Simulation summary

Formula & Symmetry & Case & Functional & Remark & Result \\
\hline
germanium & Fd-3m & tellurium replacing germanium at the intrinsic stacking fault on the (111) plane, net charge 0, measured from its energy on the bulk site & HSE06 on r2SCAN geometries (VASP) & not checked against measurements; the reference site may not be converged; the charge may not stay on the guest; a lower structure may be missing & site energy (0.4 Å from the fault's middle, in hexagonal stacking) -0.390 eV; site energy (2.9 Å from the fault's middle, in hexagonal stacking) -0.078 eV \\
SiC & P63mc & Sc on Si's site at the single Shockley stacking fault (3,1) on (0001), 4H polytype, Zhdanov numbers counted towards the Si face, charge -1, relative to its cubic site in the bulk on the polar fault's lower-energy side & HSE06 on r2SCAN geometries (VASP) & not checked against measurements; uncertain by about 0.005 eV from the potential step across the fault & site energy (0.9 Å from the fault's middle towards the anion face, in cubic stacking) 0.219 eV; site energy (1.6 Å from the fault's middle towards the cation face, in hexagonal stacking) 0.147 eV; site energy (4.1 Å from the fault's middle towards the cation face, in hexagonal stacking) -0.053 eV \\
GaAs & F-43m & interstitial H at the antiphase boundary on (110), after sliding sideways from the ideal structure, charge +1, relative to its lowest site in the bulk & r2SCAN (VASP) & not checked against measurements & site energy (4.1 Å from the fault's middle, beside 1 As) 0.015 eV; site energy (5.0 Å from the fault's middle, beside 1 As) 0.029 eV; site energy (7.0 Å from the fault's middle, beside 1 As) 0.035 eV; site energy (8.0 Å from the fault's middle, beside 1 As) 0.026 eV; site energy (9.0 Å from the fault's middle, beside 1 Ga) 1.062 eV; site energy (9.0 Å from the fault's middle, beside 1 As) 0.528 eV \\
Si & Fd-3m & Pb on Si's site at the extrinsic stacking fault on (111), charge 0, relative to its site in the bulk & PBEsol on rescaled r2SCAN geometries (VASP) & not checked against measurements & site energy (1.2 Å from the fault's middle, in cubic stacking) -0.003 eV; site energy (2.0 Å from the fault's middle, in hexagonal stacking) -0.065 eV; site energy (4.3 Å from the fault's middle, in hexagonal stacking) -0.068 eV \\